Computed values

KNbO$_{3}$ in its perovskite form, coherently strained (001) film, biaxial ε$_{∥}$ = -1%, P4mm symmetry, referred to pseudocubic axes with b ≥ a | DFT (LDA) (remark: the same calculation in PBEsol on the r2SCAN+rVV10 structure missed its lab check; functionals give different space groups) | ε$_{∞}$,aa: 6.12 | electronic dielectric constant ε$_{∞}$ along b: 6.12 | high-frequency relative permittivity parallel to the c axis: 5.29
BaTiO$_{3}$ in its perovskite form, (001) film, biaxial ε$_{∥}$ = +3%, SG Amm2, pc axes a ≤ b | PBEsol on r2SCAN+rVV10 geometries (remark: this method missed its lab check) | ε$_{∞}$,aa: 5.35 | electronic dielectric constant ε$_{∞}$ along b: 5.35 | high-frequency relative permittivity parallel to the c axis: 5.99
perovskite SrTiO$_{3}$:Ba (4 Ba_Sr per 8 f.u.), one quasi-random cell, (001) film at +1% biaxial strain, space group Ama2, pseudocubic axes a ≤ b | DFT (LDA) (remark: the same calculation in PBEsol on the r2SCAN+rVV10 structure missed its lab check; for one orientation of the dopants) | ε$_{∞}$,aa: 6.04 | electronic dielectric constant ε$_{∞}$ along b: 6.04 | high-frequency relative permittivity parallel to the c axis: 6.40
TiO$_{2}$ (anatase), (100) film at +3% biaxial strain, space group Imma, the ideal anatase cell's axes | DFT (LDA) (remark: the same calculation in PBEsol on the r2SCAN+rVV10 structure missed its lab check) | ε$_{∞}$,aa: 7.13 | electronic dielectric constant ε$_{∞}$ along b: 6.52 | high-frequency relative permittivity parallel to the c axis: 6.23
(N, F) co-doped SrTiO$_{3}$ perovskite (1 N and 1 F on O sites per 4 f.u.), unstressed, most stable arrangement identified, Pm space group, pseudo-cubic notation with a ≤ b ≤ c | PBEsol on r2SCAN+rVV10 geometries (remark: this method missed its lab check; functionals give different space groups) | ε$_{∞}$,aa: 6.07 | electronic dielectric constant ε$_{∞}$ along b: 6.06 | high-frequency relative permittivity parallel to the c axis: 6.08
(In, Ta) co-doped rutile TiO$_{2}$ with 4 In and 4 Ta on Ti sites in 8 formula units, stress-free P-421m cell, most stable ordering found, in the frame of the ideal rutile cell with a ≤ b | DFT (LDA) (remark: the same calculation in PBEsol on the r2SCAN+rVV10 structure missed its lab check) | ε$_{∞}$,aa: 5.13 | electronic dielectric constant ε$_{∞}$ along b: 5.13 | high-frequency relative permittivity parallel to the c axis: 5.50
rutile TiO$_{2}$/ZrO$_{2}$ (001) superlattice, Amm2 phase at zero stress, repeating sequence of 3 and 3 cation layers, undistorted rutile axes chosen with a ≤ b | DFT (LDA) (remark: the same calculation in PBEsol on the r2SCAN+rVV10 structure missed its lab check) | ε$_{∞}$,aa: 5.96 | electronic dielectric constant ε$_{∞}$ along b: 5.96 | high-frequency relative permittivity parallel to the c axis: 6.78
YAlO$_{3}$ in its perovskite form, Pnma phase, no external stress, a ≤ b ≤ c in pseudocubic notation | PBEsol on r2SCAN+rVV10 geometries (remark: this method missed its lab check) | ε$_{∞}$,aa: 4.11 | electronic dielectric constant ε$_{∞}$ along b: 4.22 | high-frequency relative permittivity parallel to the c axis: 4.22
rutile TiO$_{2}$ with 1 Y_Ti and 1 H_i per 8-f.u. cell, lowest in energy of the arrangements tried, relaxed to σ$_{ij}$ = 0, P1 space group, indexed on the ideal rutile cell with a ≤ b | DFT (LDA) (remark: the same calculation in PBEsol on the r2SCAN+rVV10 structure missed its lab check) | ε$_{∞}$,aa: 6.38 | electronic dielectric constant ε$_{∞}$ along b: 6.44 | high-frequency relative permittivity parallel to the c axis: 7.20
Al/F co-substituted rutile TiO$_{2}$ (1 Ti-site Al and 1 O-site F per 8 f.u.), most stable arrangement found, (110)-oriented film, +2% in-plane biaxial strain, P1 symmetry, axes of the ideal rutile cell, a ≤ b | DFT (LDA) (remark: the same calculation in PBEsol on the r2SCAN+rVV10 structure missed its lab check) | ε$_{∞}$,aa: 6.32 | electronic dielectric constant ε$_{∞}$ along b: 6.31 | high-frequency relative permittivity parallel to the c axis: 7.29
anatase TiO$_{2}$ supercell of 8 formula units with 2 Ti replaced by In and 2 Li added interstitially, most stable configuration found, fully relaxed cell, P1 symmetry, ideal anatase axes with a ≤ b | DFT-PBEsol (remark: the same calculation in PBEsol on the r2SCAN+rVV10 structure missed its lab check) | ε$_{∞}$,aa: 5.55 | electronic dielectric constant ε$_{∞}$ along b: 5.39 | high-frequency relative permittivity parallel to the c axis: 5.29
anatase TiO2 with 1 Ca for Ti and 1 O vacancy in 12 formula units, lowest arrangement found, stress-free, space group Cm, the ideal anatase cell's axes a ≤ b | DFT (LDA) (remark: the same calculation in PBEsol on the r2SCAN+rVV10 structure missed its lab check) | ε$_{∞}$,aa: 5.94 | electronic dielectric constant ε$_{∞}$ along b: 6.23 | high-frequency relative permittivity parallel to the c axis: 5.81